MACE-MPA-0 (machine-learned potential) run on YHF (F-43m), at 8 GPa finished: volume per atom = 12 Å³/atom